DFT results

* ScHf2Pt9 (P4/mmm, no. 123), W_Hf, 1 in 8: PET-OMAD-S (machine-learned potential) substitution energy E_sub 3.75 eV
* Pt5Se6Te4 (P-1, no. 2): HSE06 average DOS within approximately ±0.4 eV of the Fermi level 0.243 states/eV per atom
* InGaTe2 (P-3m1, no. 164), freestanding sheet, 3 layers: HSE06+D3 (remark: doubtful) E_vac − E_VBM 5.32 eV
* BaSrZn2Sn2 (P-3m1, no. 164): r2SCAN average DOS within approximately ±0.2 eV of the Fermi level 0.194 states/eV per atom
* Ti2PdSiGe (Pmc2_1, no. 26): r2SCAN+SOC V/N 15.2 Å³/atom
* ScInN2 (P3m1, no. 156), Al_Sc (site 2 of 2), 1 in 8: r2SCAN computed widest gap in the density of states around EF 1.456 eV, computed energy gap between occupied and unoccupied states 1.456 eV
* Zr8CuNiGa2 (P422, no. 89): WC computed band-gap energy 0.00 eV
* Zr6AlTe2 (P31m, no. 157), neutral Al_i, 27-atom cell, from the pure elements: HSE06 (remark: doubtful: it includes the strain energy of another functional's geometry) formation energy E_f 2.79 eV
* Ag3As2O8 (P-1, no. 2), neutral V_O (site 1 of 4), 26-atom cell: r2SCAN average DOS within approximately ±0.4 eV of the Fermi level 0.324 states/eV per atom
* BaSr3Zn2 (P4mm, no. 99): r2SCAN cell parameter a 3.997 Å, lattice parameter c 14.60 Å, crystal density 3.780 g cm⁻³, average nearest-neighbor distance ⟨dNN⟩ 3.385 Å, minimum distance between any two atoms 3.348 Å
* Mg4Pd2Ag3 (P-3m1, no. 164), (10-10) facet, 7.8 Å film: r2SCAN+D3(BJ)-ATM work function Φ 3.99 eV
* CoPd2 (Immm, no. 71), (001) facet, 16.2 Å film: r2SCAN average DOS within approximately ±0.2 eV of the Fermi level 0.618 states/eV per atom, degree of spin polarisation around EF -56.88 %, highest spin moment of any atom 2.289 Bohr magnetons